| compound | symmetry | system | method | remark | result |
|---|---|---|---|---|---|
| tetragonal SnO2 (P42/mnm) doped with 5.7×10²⁰ cm⁻³ H (1.04% of the O sites) | - | periodic array of neutral dopants, at the undoped r2SCAN lattice, no spin-orbit coupling | LAK on r²SCAN geometries | the same calculation in HSE06 missed its lab check | c-axis optical effective mass of the undoped host at the same electron density in the rigid-band approximation 0.309 m_0; optical mass tensor component normal to c for undoped host bands rigidly filled to the same electron density 0.376 m_0 |
| single H2O molecule on freestanding graphene with a pore formed by removing one six-carbon ring and substituting N for the 6 edge atoms | - | - | RPBE-D3(0) on r²SCAN+rVV10 geometries | r2SCAN+rVV10 missed its lab check on the few such cases measured; may not be converged; one such state, which may not be the lowest | energy relative to the free gas (dissociated and chemisorbed) 0.337 eV |
| clean (110) facet of Mo | - | reaction CH3S* → CH3* + S* at a full inhibitor layer of methanethiol (bound by MeSH → CH3S* + ½ H2; 7.8 per nm²), 1.54 nm² cell | transition-state theory on r²SCAN+rVV10 | this method missed its lab check on layers' densities and losses; the product can fall back, so it assumes a further step that takes 1 s; the products may lie far above their lowest places | log10 of the site-normalized net reaction rate in s⁻¹ at 150 °C, with competing channels neglected 1.9; log10 of the site-normalized net reaction rate in s⁻¹ at 250 °C, with competing channels neglected 1.6; log10 of the site-normalized net reaction rate in s⁻¹ at 350 °C, with competing channels neglected 1.3; log10 of the site-normalized net reaction rate in s⁻¹ at 450 °C, with competing channels neglected 1.1 |
| uncovered (0001) face of cobalt | - | Cl atom (bonded to 3 Co of the surface) of the adsorbed product of the step MoOCl4 → MoOCl3* + Cl*, coverage 1.19 per nm² | RPBE ΔSCF on r²SCAN+rVV10 geometries | its lab check passed, but had no case like this; the product may have lower forms | E_B(Cl 2p3/2) (E_F = 0, calibrated to one experimental line) 198.63 eV |
| cleavage of adsorbed SiI3OCH(CH2N(CH3)2)(CH3) into surface-bound 1-dimethylamino-2-propoxide and SiI3 fragments on Ni/Si-terminated NiSi(111) | - | dmap: 1-dimethylamino-2-propoxide | optB88-vdW//rev-vdW-DF2 | not checked against measurements | ΔE_r (each adsorbed species calculated separately) -1.11 eV |
| amorphous InGaZnO4 of low density (4.75 g/cm³) | - | In atom (bonded to 5 O; 3.51 Å from the defect) at interstitial H (charge -1; as a hydroxyl; nearest metals In at 2.6 Å, Zn at 2.7 Å, In at 2.7 Å, Ga at 3.0 Å and Ga at 3.1 Å) | LAK on r²SCAN geometries | such values missed their lab check, which had only other elements; a learned potential made the glass; metals trap two of the electrons, and in HSE06 such forms are almost never as stable as charge +1 | ¹¹⁵In quadrupole coupling C_Q (eQV_zz/h) 93 MHz |
| diamond cubic Si | Fd-3m | B–Ga defect pair (B_{Si}–Ga_{Si}), in its lowest form at each charge | r2SCAN | the pair may not be bound | (−/2−) thermodynamic transition level above the valence band edge 0.29 eV; pressure coefficient of ε(-1/-2) − E_V -7 meV/GPa; pressure coefficient of E_C − ε(-1/-2) -11 meV/GPa |
| a free-standing (110) film of 7 cation layers cut from monoclinic (P21/c) ZrO2 | - | bare | r²SCAN+rVV10 | not checked against measurements | eff. coordination no., cation layer 1 from the higher-vacuum-level side 4.5; eff. coordination no., cation layer 2 from the higher-vacuum-level side 6.6; eff. coordination no., cation layer 3 from the higher-vacuum-level side 6.7; eff. coordination no., cation layer 4 from the higher-vacuum-level side 6.6; eff. coordination no., cation layer 5 from the higher-vacuum-level side 6.7; eff. coordination no., cation layer 6 from the higher-vacuum-level side 6.5 |
| w-GaN:Gd with Gd at 16.7% of cation sites | - | (0001) film at 0% biaxial strain, one quasi-random Ga40Gd8N48 cell | r²SCAN+rVV10 | - | volume per cation site 24.69 Å³; unit-cell c/a ratio 1.601; u_avg (wurtzite internal parameter) 0.3814; mean biaxial stress (tension positive) 0.0 GPa |
| an adlayer of acac on Al/Sc-terminated Al3Sc(111) | - | 2.03 nm² cell, acac: acetylacetonate | r²SCAN+rVV10//rev-vdW-DF2 | not checked against measurements; the surface itself rearranges | adlayer formation energy per adsorbate at 3.4 nm⁻², from CH4(g), H2O(g) and H2(g) 3.98 eV |
| aqueous process yielding SiF2(OSiH3)(OC(O)(CH3)) + SiH3(OH) from CH3COOH + SiF2(OSiH3)2 | - | undissociated molecules at 1 mol/L in pure water, no explicit solvent | ωB97M-V/C-PCM//B3LYP-D4 | checked against only a few measurements | reaction Gibbs energy Δ_rG at 25 °C 40.5 kJ/mol |
| cubic PdAl intermetallic | P213 | off-center O on the Pd site | RPBE + defect scattering theory | not checked against measurements | Δρ_0/c in the dilute limit 50.1 μΩ cm per at.% |
| orthorhombic Al2Ti intermetallic | Cmmm | Al-on-Ti antisite (Al_{Ti}), with the a axis shorter than b | r²SCAN + dilute-defect thermodynamics | not checked against measurements; uses lower magnetic states in which it wasn't relaxed | apparent activation energy of defect formation at 300 °C in the perfectly stoichiometric compound 1.16 eV; apparent defect formation energy at 300 °C, 0.2 at.% excess Al 0.00 eV; apparent defect formation energy at 300 °C, 0.2 at.% excess Ti 2.33 eV |
| CHNH* dissociation to CH* + NH* on Si-terminated MoSi2(112) (tetragonal phase) | - | - | rev-vdW-DF2 | - | C-N separation at the saddle point for the dissociating bond 1.83 Å; absolute value of the transition-state imaginary frequency, frozen slab 504 cm-1; transition-state net Bader charge of the adsorbate -2.11 e; ZPE correction to the forward barrier -0.06 eV |
| tetragonal CuAl2 intermetallic | I4/mcm | Ag at the Cu position (Ag_{Cu}), rich limits set by the pure elements or spontaneous vacancies, ignoring other compounds | r2SCAN | not checked against measurements | solution energy of Ag under Cu-rich conditions, relative to bulk Ag 1.00 eV; solution energy of Ag under Al-rich conditions, relative to bulk Ag 0.52 eV |
| model native oxide of Cu: Cu2O(100), bridging OH coverage 5.6 per nm² | - | reaction O-H* + Ru(chd)(CO)3 → O-Ru(CO)3(chd·H)* (Ru(chd)(CO)3 = tricarbonyl(1,3-cyclohexadiene)ruthenium), 1.43 nm² cell, gas at 10 Pa | transition-state theory on r²SCAN+rVV10 | this method missed its lab check on sticking probabilities; a lower path may exist; with estimated vibrations | log10(ν / s⁻¹) of the reaction out of the adsorbed state at 250 °C 12.1; log k (base 10, k in s⁻¹) for the surface reaction from the adsorbed state at 250 °C -1.1 |